Simulation summary

Rb2ThPbS4 (P2/m), Br-for-S substitution (Br_{S}) (next to 1 Pb, 3 Rb and 2 Th), 12.5% Br doping | PBEsol (remark: doubtful) | cell spin magnetic moment: 0.250 μB | max. atomic spin moment m_s: 0.040 μB
Ge7Si7C2 (Cm), neutral H at an interstitial site (H_{i}), supercell of 32 atoms | optB88-vdW (remark: doubtful: the moment doesn't fit the electron count, so bands are partly filled on this k-mesh) | cell spin magnetic moment: 0.505 μB | max. atomic spin moment m_s: 0.150 μB
Zr6O11 (Pmm2), Nb substituting for Zr (site 3 of 6), 16.7% Nb | PBEsol | cell spin magnetic moment: 0.946 μB | max. atomic spin moment m_s: 0.565 μB
palmierite-type Ba3Nb2O8 (R-3m), Er-for-Nb substitution (Er_{Nb}), substituted fraction x = 1/4 | PBEsol | cell spin magnetic moment: 5 μB | max. atomic spin moment m_s: 3.110 μB
Y6ScGaN8 (R-3m), neutral Y vacancy (V_{Y}) (site 2 of 3), supercell of 48 atoms | r2SCAN+rVV10 (remark: doubtful: the moment doesn't fit the electron count, so bands are partly filled on this k-mesh) | cell spin magnetic moment: 2.28 μB | max. atomic spin moment m_s: 0.313 μB
Na2ZnGe2Se6 (Fmmm), As substituting for Se (2-fold site), 1 in 24 | N12 | cell spin magnetic moment: 1.002 μB | max. atomic spin moment m_s: 0.329 μB
Cs2PbTe2 (C2/c), In-for-Pb substitution (In_{Pb}), substituted fraction x = 1/6 | AM05 | cell spin magnetic moment: 1 μB | max. atomic spin moment m_s: 0.188 μB
CdZn7S6Se2 (P1), neutral Zn vacancy (V_{Zn}) (site 5 of 7), supercell of 32 atoms | r2SCAN+D3(BJ)-ATM | cell spin magnetic moment: 1.944 μB | max. atomic spin moment m_s: 0.328 μB
Cs2PtI6 (Fm-3m), neutral Pt interstitial, 36-atom cell | PBEsol (remark: doubtful) | cell spin magnetic moment: 0.251 μB | max. atomic spin moment m_s: 0.034 μB
NiC2N2S2 (C2/m), Pt-for-Ni substitution (Pt_{Ni}), substituted fraction x = 1/4 | r2SCAN+rVV10 | cell spin magnetic moment: 6 μB | max. atomic spin moment m_s: 1.488 μB
high-pressure clinoenstatite (MgSiO3) (C2/c), B substituting for Si, 1 in 8 | SOGGA | cell spin magnetic moment: 1 μB | max. atomic spin moment m_s: 0.574 μB
Cu2CdSnSeTe3 (Cm), Co-for-Cu substitution (Co_{Cu}), substituted fraction x = 1/8 | r2SCAN | cell spin magnetic moment: 2.049 μB | max. atomic spin moment m_s: 1.907 μB
β-Si3N4 (P63/m), Nb substituting for Si, 16.7% Nb | HSE06 (remark: doubtful) | cell spin magnetic moment: 0.500 μB
CsICl6 (R-3m), Se-for-Cl substitution (Se_{Cl}), substituted fraction x = 1/24 | r2SCAN+D4 | cell spin magnetic moment: 1 μB | max. atomic spin moment m_s: 0.390 μB
Cs2LiMnO4 (Cmc2_1), F-for-O substitution (F_{O}) (site 2 of 3), substituted fraction x = 1/16 | PBEsol | cell spin magnetic moment: 9 μB | max. atomic spin moment m_s: 2.180 μB
iron(III) fluoride (I4_1/amd), Mg-for-Fe substitution (Mg_{Fe}), substituted fraction x = 1/8 | r2SCAN (remark: doubtful: the moment doesn't fit the electron count, so bands are partly filled on this k-mesh) | cell spin magnetic moment: 4.766 μB | max. atomic spin moment m_s: 4.156 μB
WMo2VTe8 (P-6m2), Nb-for-W substitution (Nb_{W}), substituted fraction x = 1/4 | r2SCAN+rVV10 (remark: doubtful: the moment doesn't fit the electron count, so bands are partly filled on this k-mesh) | cell spin magnetic moment: 3.667 μB | max. atomic spin moment m_s: 1.247 μB
CoPt3Ni2Al6 (C2/m) | HISS | cell spin magnetic moment: 3.573 μB | max. atomic spin moment m_s: 1.774 μB
InCrS3, P-for-S substitution (P_{S}) (next to 1 Cr and 2 In) in a sheet, substituted fraction x = 1/12 | r2SCAN | cell spin magnetic moment: 11 μB | max. atomic spin moment m_s: 2.904 μB
SrGe2I6, neutral Ge-on-I antisite defect (Ge_{I}) (next to 1 Ge and 2 Sr) in a sheet, supercell of 27 atoms | PBEsol | cell spin magnetic moment: 3 μB
Co3NiAs3S5 (R3), neutral As vacancy (V_{As}), supercell of 24 atoms | HSEsol | cell spin magnetic moment: 3 μB | max. atomic spin moment m_s: 1.469 μB
chalcopyrite silver aluminium sulfide, Ta-for-Ag substitution (Ta_{Ag}), substituted fraction x = 1/10 | r2SCAN+D3(BJ) | cell spin magnetic moment: 4 μB | max. atomic spin moment m_s: 1.807 μB
α-Sr2CuB2O6, neutral Cu-on-Sr antisite defect (Cu_{Sr}), supercell of 44 atoms | mBEEF (remark: doubtful) | cell spin magnetic moment: 3 μB | max. atomic spin moment m_s: 0.657 μB
Na3TaS4 (I-42m), Cd substituting for Na (site 1 of 2), 1 in 15 | r2SCAN | cell spin magnetic moment: 1 μB | max. atomic spin moment m_s: 0.143 μB